DFT results

PBEsol run on GaAs, interstitial gold (Au_i), in the q = +1 charge state (remark: rough, as an atom is too loosely held to be harmonic) finished: stretching force constant between Au and As (the 3 nearest As) = 5.1 eV/Å², stretching force constant between Au and Ga (the 3 nearest Ga) = 4.5 eV/Å²
RPBE//rev-vdW-DF2 run on the reaction SiH2I2* → SiHI2* + H* on Ni/Si-terminated NiSi(111) precovered with 1.9 acac per nm², 1.54 nm² cell, acac: acetylacetonate (remark: not checked against measurements) finished: reaction energy (each species adsorbed separately) = -0.88 eV
PBEsol on r²SCAN geometries run on orthorhombic Hf0.5Zr0.5O2 between TiN(111) electrodes with 5.6 more O per nm², Mg on Hf's site (3.0 Å into the orthorhombic Hf0.5Zr0.5O2 from the electrode's outer plane that the polarization points towards; nearest its centre are Mg at 0.0 Å, O at 2.0 Å and O at 2.1 Å) in a stack (remark: atoms' shifts narrowly missed their lab check; one small model of the interface; the oxide has a head-to-head domain wall) finished: initial-state O 1s binding-energy shift caused by the defect (mean over 2 atoms 3.6 Å from the defect's centre) = -0.11 eV, initial-state Ti 2p binding-energy shift caused by the defect (one atom 3.7 Å from the defect's centre) = 0.09 eV
ωB97M-V/SMD//B3LYP-D4 run on aqueous cleavage of the Si-O bond of SiH2(SiH3)-OH (a cluster model of silicon) by F⁻, associative pathway, 3 additional explicit waters, etchant concentration 1 mol/L (remark: this method missed its lab check) finished: Gibbs energy of the first transition state relative to the separated reactants (Si-F forms, 25 °C) = 48.0 kJ/mol, Gibbs energy of the product complex relative to the separated reactants (25 °C) = 88.3 kJ/mol
r²SCAN+rVV10 run on F-covered Ru(10-10) at a coverage of 26.2 F atoms/nm², starting from the clean surface, lateral cell area of 0.92 nm² (remark: a rebuilt layer, which a real surface needn't reach; its electronic state is in doubt; r2SCAN+rVV10's magnetism here may be an artefact; this method missed its lab check on level shifts) finished: work function = 7.17 eV, change in work function from the unmodified surface = 2.31 eV
r²SCAN ΔSCF on r²SCAN+rVV10 geometries run on clean monoclinic HfO2(001) surface, surface Hf atom (bonded to 5 O, and to Cl of the adsorbate; 0.9 Å below the adsorbate-free surface's top heavy atom) beside intact adsorbed TaCl5, at a coverage of 0.95/nm² (remark: its lab check passed, but had no case like this; the surface is metastable, as it has a lower form; at best metastable, as a reacted form is lower; less sure for a transition metal in a compound) finished: core-level Hf 4f7/2 binding-energy shift (relative to the substrate's own line) = -0.09 eV, initial-state part of the Hf 4f7/2 shift (relative to the substrate's own line) = -0.19 eV, final-state (screening) part of the Hf 4f7/2 shift (relative to the substrate's own line) = 0.10 eV
LAK on r²SCAN geometries run on S-doped BAs (F-43m, 6.25% of As sites substituted, 2.3×10²¹ cm⁻³), non-SOC calculation, ordered array of neutral impurities, host at its undoped r2SCAN lattice constants (remark: not checked against measurements) finished: band velocity relative to the undoped band's (corrected for the array's band folding, at the Fermi surface) = 0.96, spectral weight kept by the unfolded band (at the Fermi surface) = 90 %, share of the band on S (at the Fermi surface) = 9.4 %, share of the band on the replaced atom before doping (at the Fermi surface) = 3.5 %
HSE06 ΔSCF on r²SCAN+rVV10 geometries run on bare amorphous Al2O3, Si atom (in ClH2Si; bonded to 2 H and Cl, and to O of the surface) of reacted SiH2Cl2 (split into ClH2Si (on O) and Cl (on Al)), coverage 0.90 per nm² (remark: not checked against measurements; one small patch, and a learned potential made the glass; other products may be lower) finished: core-level Si 2p3/2 binding-energy shift (relative to Si bonded to 2 H and 2 Cl in gaseous SiH2Cl2) = -0.68 eV
r²SCAN+rVV10 run on one Re atom on free-standing monolayer GaS with one S vacancy in the upper face, at the transition state for passing through (remark: the top is a crossing of two electronic states; the highest hop lies on one face, not in the crossing) finished: deformation energy of the sheet = 0.94 eV
HSE06 run on ordered GeSe0.75S0.25 (P-1, triclinic), silicon substitutional on germanium (Si_Ge), ordered alloy, 2i site coordinated by 1 S and 2 Se, mean distance 2.53 Å finished: distance from the Si atom to its nearest neighbour, S (charge 0) = 2.30 Å, displacement of the Si atom from the lattice site (charge 0) = 0.09 Å
rev-vdW-DF2 on r²SCAN+rVV10 geometries run on amorphous SrTiO3, reaction Sr-O + HCl → Sr-Cl + H-O of one molecule with one Sr-O bond, lowest found in a search over such bonds (remark: the same calculation in r2SCAN+rVV10 missed its lab check on reaction energies; a learned potential made the glass; the search is unsure in glasses with a metal; the attacked bond doesn't fully break) finished: reaction energy (from the free gas and the empty glass, negative if favourable) = -1.77 eV
transition-state theory on RPBE with r²SCAN+rVV10's prefactor run on Ni adatom on Ta(100) (remark: the same calculation in r2SCAN+rVV10 missed its lab check on barriers) finished: rate per path of hopping in the easiest direction (25 °C) = 5.3e-07 s⁻¹, rate per path of hopping in the easiest direction (100 °C) = 0.0032 s⁻¹, rate per path of hopping in the easiest direction (250 °C) = 65 s⁻¹, rate per path of hopping in the easiest direction (400 °C) = 16000 s⁻¹
TASK on r²SCAN geometries run on wurtzite CdS (P63mc) with I on 2.78% of the S sites (5.5×10²⁰ cm⁻³), periodic array of neutral dopants, at the undoped r2SCAN+rVV10 lattice, no spin-orbit coupling (remark: not checked against measurements) finished: Fermi level above the conduction band edge = 0.822 eV
transition-state theory on HSE06-D3(BJ)//r²SCAN+rVV10 run on clean monoclinic ZrO2(-111), reaction ZnEt* → Zn* + Et* (further dissociation; following ZnEt2 → ZnEt* + Et*; the grafted Zn is bonded to one O of the surface), 1.33 nm² slab cell (remark: not checked against measurements; the saddle may be that of another motion) finished: log10 of the rate constant of crossing the barrier in s⁻¹ (100 °C) = -15.7, log10 of the rate constant of crossing the barrier in s⁻¹ (200 °C) = -9.9, log10 of the rate constant of crossing the barrier in s⁻¹ (300 °C) = -6.0, log10 of the rate constant of crossing the barrier in s⁻¹ (400 °C) = -3.4
LAK with a full core hole on r²SCAN geometries run on amorphous InGaZnO4 of low density (4.75 g/cm³), O atom (neighbours In at 2.13 Å (which has 4 O), In at 2.13 Å (5 O), Zn at 2.17 Å (4 O), In at 2.27 Å (5 O); 2.28 Å from the defect) at an O vacancy (charge +2; the missing O was bonded to 3 In and 1 Ga; nearest metals In at 2.4 Å, In at 2.6 Å, Ga at 2.7 Å, In at 3.0 Å and Zn at 3.6 Å), 1 eV broadening, energy scale calibrated to ZnO's measured peak (remark: such values missed their lab check; a learned potential made the glass; the structure isn't a minimum in HSE06; includes a lasting rearrangement of the glass) finished: onset of the O K-edge absorption (where the cross-section reaches 0.25 Mb) = 531.32 eV, centroid of the O K-edge absorption (over 528 to 548 eV) = 538.06 eV, peak energy of the O K-edge absorption (1st of 3 peaks) = 532.8 eV, peak energy of the O K-edge absorption (2nd of 3 peaks) = 536.4 eV, peak energy of the O K-edge absorption (3rd of 3 peaks) = 540.0 eV
RPBE + harmonic transition-state theory on rescaled r²SCAN geometries and vibrations run on Ti5Si3 (P63/mcm, hexagonal), bromine hopping between interstitial positions, fastest direction: [001] (remark: not checked against measurements; one saddle of the network is mostly a move of host atoms, with an assumed prefactor) finished: log10 of the diffusivity in m²/s (100 °C) = -40.5, log10 of the diffusivity in m²/s (400 °C) = -25.4, log10 of the diffusivity in m²/s (800 °C) = -18.4, activation energy of diffusion (Arrhenius slope at 400 °C) = 2.52 eV, log10 of the diffusion prefactor D0 in m²/s (400 °C) = -6.6
r2SCAN run on single B atom inserted into amorphous TiSi, in one cell, at the highest saddle of the easiest endless path, with nearby atoms Si 1.93, Si 2.01, Ti 2.27, Ti 2.38, Ti 2.42, Ti 2.58, Ti 2.85 Å away (remark: a learned potential made the glass) finished: Bader charge of B = -1.84 e, rough partial volume of B = 6.4 Å³, largest displacement of a host atom (one of Si) = 0.94 Å
r²SCAN+rVV10 run on diamond(100)-(2×1), with one H on each dimer atom, etch step (*C)2(*CH)CH + O(g) → (*C)2(*CH)C• + OH(g) (O• taking H), 1.01 nm² cell (remark: this method missed its lab check on barriers; a spin crossing wasn't calculated; no saddle was found; semilocal DFT tends to lower or remove radicals' barriers) finished: activation barrier (from the start of the path) = 0.00 eV
harmonic transition-state theory on optB88-vdW//rev-vdW-DF2 run on reaction Al(CH3)3Cl* + ZrCpCl2* → Zr(CH3)CpCl2* + Al(CH3)2Cl* on Al-terminated D023-ZrAl3(110) (remark: the same calculation in rev-vdW-DF2 missed its lab check on barriers) finished: log10 of the forward rate constant in s⁻¹ (200 °C, per site at unit coverages) = 1.1, log10 of the forward rate constant in s⁻¹ (300 °C, per site at unit coverages) = 3.0, log10 of the forward rate constant in s⁻¹ (400 °C, per site at unit coverages) = 4.3, log10 of the backward rate constant in s⁻¹ (300 °C, per site at unit coverages) = 3.7
r²SCAN+rVV10 run on clean 2×1-reconstructed Ge(001) surface, band of the Ge-H stretch of GeH bonded to B and two Ge (one mode per cell) at the reacting site after the step BH3(g) → BH2* + H* (at the two atoms of one dimer (bare Ge and bare Ge)), lateral cell size 2.6 nm² (remark: not checked against measurements; other bonds also changed, which the equation doesn't show; the product may have lower forms) finished: infrared intensity (per cell, field normal to the surface) = 14 km/mol
r2SCAN run on amorphous InGaZnO_x (In/Ga/Zn molar ratio 1/4/1), O atom (bonded to 3 Ga; 3.54 Å from the defect) at an O vacancy (charge 0; the missing O was bonded to 3 Ga; nearest metals Ga at 1.2 Å, Ga at 1.7 Å, Ga at 3.0 Å, Zn at 3.1 Å and Ga at 3.5 Å) (remark: such values missed their lab check; a learned potential made the glass) finished: quadrupole coupling C_Q of ¹⁷O = 5.31 MHz, field-gradient asymmetry η = 0.64
LAK on r²SCAN geometries run on amorphous InGaZnO_x (In/Ga/Zn molar ratio 2/3/1), In atom (bonded to 5 O; 2.65 Å from the defect) at interstitial H (charge -1; as a hydroxyl; nearest metals Ga at 2.5 Å, In at 2.7 Å, In at 2.8 Å, In at 3.0 Å and Ga at 3.0 Å) (remark: such values missed their lab check, which had only other elements; a learned potential made the glass; it may ionize in a larger cell; metals trap two of the electrons, and in HSE06 such forms are almost never as stable as charge +1; the sign means little, as η is near 1) finished: quadrupole coupling C_Q of ¹¹⁵In = 195 MHz
optB88-vdW//rev-vdW-DF2 run on Si2H6(a) → SiH3SiH2(a) + H(a) on Si-terminated CoSi2(111) predosed to a coverage of 5.4 Co atoms/nm², simulation cell of 1.12 nm² in the surface plane (remark: the same calculation in rev-vdW-DF2 missed its lab check on clean surfaces' barriers; no saddle was found on the path; a reactant or product has no intact minimum) finished: energy of the proposed path's top above the separately adsorbed products = 0.48 eV, energy of the proposed path's top relative to the gas-phase reactant = -2.48 eV
HISS run on near-interface O vacancy in HfO2/SiO2/strained Si0.75Ge0.25(001) (in-plane lattice constant of Si), in a-SiO2, 1.3 Å from Si0.75Ge0.25/SiO2 interface 1 at the top Si0.75Ge0.25(001) surface (remark: one site in one model; a metastable level in HSE06; the same calculation in HSE06 missed its lab check) finished: transition level above valence band of Si0.75Ge0.25 (+2/+1) = 0.23 eV
r²SCAN+rVV10 run on a-SiO2 with 4.1 OH/nm², reaction O-H* + O-Ni(iPr-amd)* → (O)2Ni* + HiPr-amd (later ligand exchange; following O-H* + Ni(iPr-amd)2 → O-Ni(iPr-amd)* + HiPr-amd; the grafted Ni is bonded to one O of the surface; iPr-amd = N,N'-diisopropylacetamidinato), 1.45 nm² slab cell (remark: may be largely strain; one patch of a glass that a learned potential made) finished: zero-point correction to the reaction energy (to the separated products) = 0.04 eV
HSE06-D3(BJ)//r²SCAN+rVV10 run on bulk ZnF2 (P42/mnm), etch reaction ZnF2(s) + 2 iPrOH(g) → Zn(OiPr)2(g) + 2 HF(g) (remark: only r2SCAN+rVV10 has a lab check's verdict) finished: overall reaction energy per atom removed = 3.20 eV
r2SCAN run on non-crystalline Ga-Zn oxide of metal composition Ga:Zn = 1:5, Zn atom (bonded to 4 O; 3.00 Å from the defect) at an O vacancy (charge +2; the missing O was bonded to 4 Zn; nearest metals Zn at 2.1 Å, Zn at 2.4 Å, Zn at 2.5 Å, Zn at 2.5 Å and Zn at 3.0 Å) (remark: such values missed their lab check; a learned potential made the glass) finished: quadrupole coupling C_Q of ⁶⁷Zn = 24.9 MHz, field-gradient asymmetry η = 0.59
r2SCAN run on non-crystalline In-Zn oxide of metal composition In:Zn = 5:1, O atom (bonded to 2 In and 1 Zn; to 3 In and 1 Zn without the defect; 3.14 Å from the defect) at interstitial H (charge -1; as a hydroxyl; nearest metals In at 2.4 Å, Zn at 2.5 Å, In at 2.7 Å, In at 2.9 Å and In at 2.9 Å) (remark: not checked against measurements; a learned potential made the glass; it may ionize in a larger cell; metals trap two of the electrons, and in HSE06 such forms are almost never as stable as charge +1; without the cell's charged background, about 0.2 eV higher per unit of positive charge; with the core hole its sign may differ) finished: initial-state O 1s binding-energy shift (relative to its element's mean in the defect-free film) = -0.16 eV, initial-state O 1s binding-energy shift (relative to the same atom without the defect) = -0.05 eV
HSE06 run on O vacancy close to the Ge(001)/HfO2 interface, 0.4 Å into the amorphous HfO2 from interface 1, the upper (001) face of Ge against HfO2, at a site bonded to 2 Ge + 1 Hf (remark: one site in one model; includes a wider rearrangement of the stack; this method missed its lab check) finished: effective correlation energy U (charge -1) = -0.46 eV
harmonic transition-state theory on optB88-vdW//rev-vdW-DF2 run on Si3H8* → SiH3SiH2SiH2* + H* step on Co/Si-terminated CoSi(100) carrying 1.3 preadsorbed N,N'-diisopropylacetamidinate (iPr-amd) ligands per nm², 1.56 nm² cell, iPr-amd: N,N'-diisopropylacetamidinate (remark: the same calculation in rev-vdW-DF2 missed its lab check on clean surfaces' barriers; an adsorbate has partly split; an adsorbed state may be short-lived; it may split as it lands; no saddle, as the path falls straight to the products) finished: log10 of the forward rate constant in s⁻¹ (200 °C) = 10.9, log10 of the forward rate constant in s⁻¹ (300 °C) = 11.3, log10 of the forward rate constant in s⁻¹ (400 °C) = 11.5
LAK on r²SCAN geometries run on amorphous InGaZnO_x (In/Ga/Zn molar ratio 10/1/1), O atom (bonded to 4 In; 3.01 Å from the defect) at interstitial H (charge -1; as a hydroxyl; nearest metals In at 2.5 Å, In at 2.7 Å, In at 2.8 Å, Ga at 2.8 Å and Ga at 2.9 Å) (remark: such values missed their lab check; a learned potential made the glass; it may ionize in a larger cell; metals trap two of the electrons, and in HSE06 such forms are almost never as stable as charge +1) finished: quadrupole coupling C_Q of ¹⁷O = -2.90 MHz
rev-vdW-DF2 run on reaction Cu(P(CH3)3)Cp(g) + 1/2 HCHO(g) → Cu(s) + CpH(g) + P(CH3)3(g) + 1/2 CO(g) (remark: this method missed its lab check, putting depositions too far uphill) finished: electronic reaction energy = -0.15 eV, reaction free energy with each gas at 1 bar (200 °C) = -0.83 eV, reaction free energy with each gas at 1 bar (300 °C) = -0.96 eV, reaction free energy with each gas at 1 bar (400 °C) = -1.09 eV